When the reaction Hf(NMe2)4 → C8H23HfN4* + H* (by C-H scission, on the surface's metal atoms; Hf(NMe2)4 = tetrakis(dimethylamido)hafnium) at a full inhibitor layer of pyridine (bound by pyridine → C5H4N* + ½ H2; 4.5 per nm²), less one molecule per cell, on bare TiN(100) surface (1.78 nm² cell) is calculated with optB88-vdW//r2SCAN+rVV10 (remark: not checked against measurements; a higher saddle may lie on the way), the TS energy relative to separated reactants is 1.52 eV and the transition-state destabilization by the inhibitor (positive if raised), inhibited minus uninhibited surface at their respective best sites is 3.29 eV.
We ran r2SCAN+rVV10 on wurtzite GaN with Y on 33.3% of the cation sites ((0001) film at -1% biaxial strain, one quasi-random Ga32Y16N48 cell, uniform polarization reversal through the layered hexagonal structure) and found that its P_s along c (ΔP/2) is 111.6 μC/cm2, its anion switching displacement relative to the cations (mean) is 1.230 Å and its effective anion charge averaged over the switching path is -2.97 e.
Measurements on Pd2Si (P-62m) find a work function of 5.1 eV. We ran RPBE//rev-vdW-DF2 on the (0001) face of hexagonal Pd2Si (dipalladium silicide) (space group No. 189) (outer planes as cut: Pd3Si/Pd3Si2/Pd3Si/Pd3Si2 at depths of 0.0/1.7/3.5/5.2 Å) (remark: not checked against measurements) and found that its E_vac − E_F is 4.4 eV.
We ran harmonic transition-state theory on RPBE//rev-vdW-DF2 on the reaction SiCl2F* → SiClF* + Cl* on Si-terminated PtSi(011) (axes b < a < c) and found that its log10 of the forward rate constant in s⁻¹ at 200 °C is 6.0, its log10 of the forward rate constant in s⁻¹ at 300 °C is 7.2, its log10 of the forward rate constant in s⁻¹ at 400 °C is 8.0 and its log₁₀(k_−1/s⁻¹), reverse step, per site with θ = 1 for each reacting adsorbate, T = 300 °C is 5.5.
When the electron-induced ion-pair dissociation of gaseous AlCl3(AsH3) into AsH3⁺ and AlCl3⁻ is calculated with CCSD(T)//ωB97X-D3(BJ) (remark: not checked against measurements), the 0 K thermochemical threshold energy is 8.97 eV.
We ran r2SCAN with semicore states on an O atom (bonded to 2 In and 2 Zn at 1.98 to 2.21 Å) in amorphous In-Zn-O with In:Zn = 2:1 (defect-free, quenched sample 2) (remark: such values missed their lab check; a learned potential made the glass) and found that its ¹⁷O quadrupolar coupling constant C_Q is -3.11 MHz.
When 2-atom Ag nucleus on an Ir(111) substrate (lowest form found, unreacted with the surface) is calculated with r2SCAN+rVV10 (remark: this method missed its lab check), the −E_form per atom of the adsorbed cluster, relative to isolated adatoms (positive = stable) is 0.05 eV, the reaction energy for cluster(N) → cluster(N−1) + isolated adatom, all adsorbed is 0.09 eV, the formation energy per metal atom (reference: bulk metal) is 0.17 eV and the mean adsorption energy per atom relative to free atoms (positive = exothermic) is 3.01 eV.
When an Pd(111) substrate with a pseudomorphic Co coating is calculated with r2SCAN+rVV10 (remark: this method missed its lab check on wetting; the program warned about an electronic state; the slab's magnetism may be an artefact), the adsorption energy per atom of the first monolayer, free-atom reference (positive = exothermic) is 4.46 eV and the energy cost per atom of placing the first monolayer in the second layer, with the substrate's top layer above it is -0.57 eV.
We ran r2SCAN+rVV10 on a freestanding ZrO2 membrane with (111) faces and 5 cation layers, derived from the polar oIII polymorph (Pca2_1) (polar axis c, 1×2 cell, with 3 × (F⁻ added on the positive face and O replaced by F on the negative face) per 92 Å² cell) (remark: the same calculation in HSE06 missed its lab check; the k-mesh can miss a band edge) and found that its ionization energy (IE) from the bulk VBM at the face with positive polarization charge is 7.11 eV and its IE from the bulk valence band edge (P⁻ face) is 6.72 eV.
When substitutional B on the Ga site in corundum-type gallium sesquioxide is calculated with r2SCAN with HSE06 band edges + a polaron self-interaction correction (remark: such peaks were too low in GaN), the luminescence band maximum for radiative capture of an electron by the defect with charge +1 is 2.06 eV.
When the Li interstitial in diamond (carbon) (in the lowest form on its migration path) is calculated with PBEsol (remark: the same calculation in r2SCAN missed its lab check), the relaxation volume at charge +1, Fermi level at the top of the valence band is 5.4 Å3 and the charge-state +1 relaxation volume, Fermi level pinned to the conduction band edge is 6.2 Å3.
We ran HSE06-D3(BJ)//r2SCAN+rVV10 on the etch step HBr(g) → Br (on 1 Ti) + H (on 1 O) (HBr splitting its H-Br bond, starting over Ti and O) on fluorinated anatase TiO2(001), with 4.7 terminal F per nm² (1.28 nm² cell) (remark: not checked against measurements; a higher saddle may lie on the way; the saddle covers only a later part of the step; the saddle covers only part of the step) and found that its reverse barrier is 0.76 eV.
We ran r²SCAN on substitutional P on the O site in α-quartz silicon(IV) oxide (net spin 0 μB at charge +5 and 1 μB at charge +4) (remark: it has rearranged away from the named sites; an unsure charge correction; this method missed its lab check) and found that its (5+/4+) level relative to the valence band maximum is 0.08 eV and its (5+/4+) level's depth below the conduction band minimum is 6.53 eV.
We ran LC-ωPBE-D3(BJ)/SMD//B3LYP-D4 on HF attack on a SiF3-GeH3 cluster representing SiGe with Si–Ge bond rupture in aqueous medium (3 further explicit waters, etchant at 1 mol/L, associative path) (remark: this method missed its lab check; the change with temperature is unreliable; a lower path may exist; ωB97M-V's barriers for Ge and SiGe are far above those from measured etch rates) and found that its base-10 logarithm of the per-bond Eyring rate in s⁻¹ at 80 °C and an etchant concentration of 1 mol L⁻¹ is -4.5.
When Ca3AuN (space group Pm-3m) (r2SCAN structure) is calculated with HSE06 + Boltzmann transport with a constant mean free path (remark: not checked against measurements), the orbital MR (B ⊥ I, Bλ = 100 T nm, three-axis average) is 1.0 %, the orbital MR (B ⊥ I, Bλ = 1000 T nm, three-axis average) is 35 %, the three-axis-averaged longitudinal orbital magnetoresistance at Bλ = 100 T·nm is 0.39 % and the three-axis-averaged longitudinal orbital magnetoresistance at Bλ = 1000 T·nm is 7.4 %.
When MoBr3 adsorbed on Mo(111) is calculated with RPBE//rev-vdW-DF2 (remark: the same calculation in rev-vdW-DF2 missed its lab check; some starts fell apart, so it may be short-lived), the adsorption energy E_ads (negative = bound) is -5.61 eV and the formation energy with Mo(s), HBr(g) and H2(g) as reference states is -5.26 eV.
When the gas-phase formation of GaClF2 and Al(CH3)2F from GaF3 and Al(CH3)2Cl via ligand exchange is calculated with PBE0-D3(BJ)//ωB97X-D3(BJ) (remark: not checked against measurements), the enthalpy of reaction at 298 K is -55.9 kJ/mol.
When dissociative electron capture by gaseous GaFCl2 to give GaFCl + Cl⁻ is calculated with ωB97M-V//ωB97X-D3(BJ) (remark: not checked against measurements), the 0 K thermochemical threshold energy is 0.52 eV.
We ran B3LYP-D4/C-PCM with no outer waters on the neutral complex [Zr(C2H4NO2)2(OH)2(H2O)] in water (capped octahedral, singlet, ligand bound by 2 amine N and 2 carboxyl O; ligand, in any protonation state: glycinate) and found that its highest harmonic vibrational frequency is 3824 cm⁻¹.
We ran DD-PBE0 on one extra H2O molecule (intact or dissociated into two OH groups) in amorphous In-Ga-Zn-O (In:Ga:Zn = 3:1:1) (at a site beside a void where it rests at charge 0 as a whole molecule, with O bonded to In at 2.33 Å, In at 2.59 Å) (remark: a learned potential made the glass; not checked against measurements, and a related check on crystals missed; one site in one model) and found that its energy of the dissociated state (two OH groups) relative to the molecular state is -0.01 eV.
When AgAuZn2 (space group Fm-3m) is calculated with r²SCAN (remark: not checked against measurements), the λ is 0.454, the transport electron-phonon coupling constant λ_tr is 0.490 and the ω_log is 7.98 meV.
We ran HSE06 ΔSCF on r2SCAN+rVV10 geometries on a Ta atom (bonded to 5 F, and to O of the surface) of intact adsorbed TaF5 on α-Al2O3 (0001) (hydroxylated, bridging OH: 15.3 nm⁻²) (coverage 0.73 per nm²) (remark: not checked against measurements; a bond of the surface opens; less sure, as electrons probably drifted into a level that the hole pulls down; less sure for a transition metal in a compound) and found that its Ta 4f7/2 BE shift from Ta with 5 bonded F neighbors in TaF5 vapor is -3.16 eV.
We ran LAK on r2SCAN geometries on an O atom (bonded to 2 In and 1 Zn; 3.01 Å from the defect) at interstitial H (charge +1; as a hydroxyl; nearest metals Zn at 2.5 Å, Zn at 2.7 Å, Zn at 2.8 Å, In at 2.9 Å and Ga at 3.6 Å) in amorphous indium gallium zinc oxide with an atomic ratio of In:Ga:Zn = 4:2:3 (remark: such values missed their lab check; a learned potential made the glass) and found that its ¹⁷O quadrupolar coupling constant C_Q is 5.60 MHz.
When rock salt Al0.67Sc0.33N with B on 2.08% of the cation sites (stress-free, one quasi-random Al31Sc16BN48 cell) is calculated with LDA (remark: not checked against measurements), the cell parameter a is 4.179 Å.
When a neutral O atom on C's site in 4H-SiC(000-1) surface covered with H atoms (0.98 nm² cell) is calculated with HSE06-D3(BJ)//r2SCAN+rVV10 (remark: a state is metallic, and so sensitive to the k-mesh; its electronic state is in doubt; its k-points omit Γ, so the gap may be too wide), the calculated gap of the thin slab with its surface states (with O in the top atomic layer, without that site's H) is 0.07 eV.
When an unsupported nanowire of diameter 1.46 nm with its axis along [110], made of cubic NiAl (nickel monoaluminide) (space group No. 221) (58 atoms per repeat, as Al29Ni29) is calculated with PBEsol on rescaled r2SCAN geometries (remark: a slightly lower magnetic state may exist), the electronic density of states at the Fermi energy, N(E_F) is 0.548 states/(eV atom).
We ran r2SCAN+rVV10 on Hf0.5Zr0.5O2, polar orthorhombic phase (Pca21) (stress-free, one quasi-random Hf16Zr16O64 cell, uniform polarization reversal with the polar and spacer layers swapping roles) (remark: not checked against measurements) and found that its P_s along c (ΔP/2) is 53.8 μC/cm2.
When substitutional K on the In site in monoclinic InAl7N8 (space group No. 8) (an ordered alloy) is calculated with DD-RSH-CAM, the highest stable charge state is 2 e and the minimum stable charge q_min is -2 e.
When wurtzite AlN with La on 8.33% of the cation sites ((0001) film at +3% biaxial strain, one quasi-random Al44La4N48 cell, uniform polarization reversal through the layered hexagonal structure) is calculated with r²SCAN (remark: not checked against measurements), the ferroelectric switching barrier is 270.2 meV per formula unit, the total energy change on polarization reversal with the dopant configuration frozen is 1.0 meV per formula unit and the P_s along c (ΔP/2) is 113.3 μC/cm2.
When Si/Ti-terminated Ti5Si3(0001) with adsorbed SiHF is calculated with rev-vdW-DF2 (remark: the program warned about an electronic state), the shortest F–Ti bond length between adsorbate and surface is 2.13 Å, the shortest Si–Ti bond length between adsorbate and surface is 2.43 Å, the shortest H–Ti bond length between adsorbate and surface is 2.02 Å, the F-Si bond length of the adsorbed species is 1.77 Å and the Si-H bond length of the adsorbed species is 1.58 Å.
We ran TASK on r2SCAN geometries on SiGe (F-43m) with P on 1.56% of the Ge sites (3.7×10²⁰ cm⁻³) (ordered alloy, periodic array of neutral dopants, at the undoped r2SCAN lattice, no spin-orbit coupling) (remark: the same calculation in HSE06 missed its lab check) and found that its calculated host band gap change from the same number of free electrons alone (jellium countercharge, no dopant atoms) is -0.013 eV, its optical effective mass of the undoped host with the same number of electrons added in a jellium background is 0.322 m0 and its unscreened plasma energy ħω_p of the undoped host at the same electron density in jellium is 1.25 eV.
We ran transition-state theory on r2SCAN+rVV10 on Mo(CO)6 adsorbed on a full inhibitor layer of hexafluoroacetylacetone (enol) (bound by Hhfac → C5HO2F6* + ½ H2; 2.0 per nm²), less one molecule per cell, on W(110) (clean surface) (1.48 nm² cell, gas at 10 Pa) (remark: not checked against measurements; with estimated vibrations) and found that its log10 θ_eq of the intact molecule at 250 °C, neglecting reactions is 0.0.